Computed values

CsCdTlF4 in I4mm; DFT (PBEsol); conduction-band effective mass 0.59 m0